DFT results

thallium neptunium fluoride (Tl2NpF6) (space group C2/c, #15) | r2SCAN meta-GGA | ΔEf -3.12 eV/atom
ordered Mg0.125Zn0.875InPS (space group P1, #1) | HSE06 hybrid DFT | ΔEf -0.63 eV/atom
ordered Cd0.75Zn0.25Te (space group I-42m, #121) | HSE06+D3 | ΔEf -0.48 eV/atom
AgCuCdSiTe4 (space group I-4, #82) | r2SCAN meta-GGA | ΔEf -0.23 eV/atom
magnesium mercury telluride (MgHg2Te3) (space group Cc, #9) | r2SCAN meta-GGA | ΔEf -0.47 eV/atom
holmium gallium telluride (Ho2GaTe) (space group Cmcm, #63) | r2SCAN+rVV10 | ΔEf -1.19 eV/atom
Ta5Si3 (space group P-62m), no spin | r2SCAN meta-GGA | ΔEf -0.55 eV/atom [experimental value: Ta5Si3 (I4/mcm): formation enthalpy = -0.4345 eV/atom]
yttrium indium nitride (Y9In3N2) (space group P-3m1, #164) | r2SCAN meta-GGA | ΔEf -0.91 eV/atom